Calculated properties

The reaction N(surface) + 3 HF(g) → 3 F(surface) + NH3(g) on initially bare (100) surface of ZrN after replacing 4.8 N per nm² with 3 F each (surface area of 0.84 nm² per cell) was studied in r2SCAN+rVV10 (remark: not checked against measurements; a rebuilt layer, which a real surface needn't reach; its electronic state is in doubt), where its average ΔE of reaction over the coverage range from zero to the present coverage equals -4.30 eV and its mean energy of reaction for raising the coverage from 2.4 per nm² to this value equals -3.89 eV.
Within RPBE//r2SCAN+rVV10, the reaction 1/2 N2(g) → N(surface) on initially bare Rh(100), after adsorbing 7.0 N per nm² (1.15 nm² cell) (remark: r2SCAN+rVV10 missed its lab check; r2SCAN+rVV10's magnetism here may be an artefact) is found to have an average ΔE of reaction over the coverage range from zero to the present coverage of -0.08 eV and a mean energy of reaction for raising the coverage from 3.5 per nm² to this value of -0.02 eV.
Within r2SCAN+rVV10, the reaction 1/2 O2(g) → O(surface) on initially clean Au(111) after adsorption of 13.7 O atoms per nm² (surface area of 0.87 nm² per cell) (remark: this method missed its lab check; a rebuilt layer, which a real surface needn't reach) is found to have an average ΔE of reaction over the coverage range from zero to the present coverage of -0.14 eV and a mean energy of reaction for raising the coverage from 10.3 per nm² to this value of -0.03 eV.
Within rev-vdW-DF2//r2SCAN+rVV10, the reaction NH2(surface) + HBr(g) → Br(surface) + NH3(g) on GaN(0001), with NH2 on three in four of the top Ga atoms and NH3 on the rest, after replacing 2.9 NH2 per nm² by Br (1.05 nm² cell) (remark: not checked against measurements; a rebuilt layer, which a real surface needn't reach; the polar slab has an unscreened field) is found to have an average ΔE of reaction over the coverage range from zero to the present coverage of -1.08 eV and a mean energy of reaction for raising the coverage from 1.0 per nm² to this value of -1.00 eV.
Within RPBE//r2SCAN+rVV10, the reaction OH(surface) + 1/2 Br2(g) → Br(surface) + 1/2 O2(g) + 1/2 H2(g) on rearranged form of hydroxylated hexagonal La2O3(0001), with OH, after replacing 2.5 OH per nm² by Br (1.20 nm² cell) (remark: not checked against measurements; a rebuilt layer, which a real surface needn't reach) is found to have an average ΔE of reaction over the coverage range from zero to the present coverage of 0.77 eV.
Within RPBE//r2SCAN+rVV10, the reaction OH(surface) + HCl(g) → Cl(surface) + H2O(g) on hydroxylated monoclinic ZrO2 (001) slab, 7.5 bridging OH per nm², 0.9 OH per nm² replaced by Cl (surface area of 1.07 nm² per cell) (remark: not checked against measurements) is found to have an average ΔE of reaction over the coverage range from zero to the present coverage of 0.04 eV.
The reaction OH(surface) + HBr(g) → Br(surface) + H2O(g) on hydroxylated α-Al2O3(0001) with 15.3 bridging OH/nm², after substitution of 10.2 OH/nm² by Br (surface area of 1.37 nm² per cell) was studied in HSE06//r2SCAN+rVV10 (remark: not checked against measurements; a rebuilt layer, which a real surface needn't reach), where its average ΔE of reaction over the coverage range from zero to the present coverage equals 0.35 eV and its mean energy of reaction for raising the coverage from 5.1 per nm² to this value equals 0.39 eV.
Within HSE06//r2SCAN+rVV10, the reaction HCl(g) → HCl(surface, split or whole) on initially clean SrO-terminated tetragonal SrTiO3(001) slab with 0.8 HCl per square nanometre adsorbed (surface area of 1.21 nm² per cell) (remark: not checked against measurements) is found to have an average ΔE of reaction over the coverage range from zero to the present coverage of -2.58 eV.
Within HSE06//r2SCAN+rVV10, the reaction H(surface) + 1/2 I2(g) → I(surface) + 1/2 H2(g) on 4H-SiC(000-1) surface with every top-layer C capped by one H, after 1.0 H per nm² are exchanged for I (surface area of 0.98 nm² per cell) (remark: r2SCAN+rVV10 missed its lab check on metals; on the hexagonally stacked one of this polytype's two terraces) is found to have an average ΔE of reaction over the coverage range from zero to the present coverage of 0.52 eV.
Within HSE06//r2SCAN+rVV10, the reaction Cl(g) → Cl(surface) on bare In0.5Ga0.5As(110) following chlorine adsorption, 11.0 × 10¹⁴ cm⁻² Cl added (surface area of 1.46 nm² per cell) (remark: r2SCAN+rVV10 missed its lab check on metals; a rebuilt layer, which a real surface needn't reach; the alloy is an ordered stand-in) is found to have an average ΔE of reaction over the coverage range from zero to the present coverage of -2.77 eV.
Within RPBE//r2SCAN+rVV10, the reaction HF(g) → HF(surface, split or whole) on initially bare Si(111), with adatoms and rest atoms (2×2), after adsorbing 2.0 HF per nm² (1.53 nm² cell) (remark: r2SCAN+rVV10 missed its lab check on metals; a rebuilt layer, which a real surface needn't reach) is found to have an average ΔE of reaction over the coverage range from zero to the present coverage of -2.72 eV and a mean energy of reaction for raising the coverage from 0.7 per nm² to this value of -2.77 eV.
The reaction HI(g) → I(surface) + 1/2 H2(g) on initially clean Al(100) after adsorption of 0.8 I atoms per nm² (surface area of 1.27 nm² per cell) was studied in rev-vdW-DF2//r2SCAN+rVV10 (remark: r2SCAN+rVV10 missed its lab check), where its average ΔE of reaction over the coverage range from zero to the present coverage equals -1.34 eV.